Simulation summary

Task: estimate the r2SCAN meta-GGA result for an O atom (bonded to 2 In and 2 Zn; 3.47 Å from the defect) at an O vacancy (charge 0; the missing O was bonded to 1 Ga and 2 Zn; nearest metals Ga at 1.4 Å, Zn at 1.8 Å, Ga at 2.9 Å, Zn at 3.1 Å and Ga at 3.8 Å) in amorphous InGaZnO4 of low density (5.53 g/cm³) (remark: such values missed their lab check; a learned potential made the glass).
Answer: ¹⁷O quadrupole coupling constant (C_Q) -3.05 MHz and electric-field-gradient (EFG) asymmetry η 0.53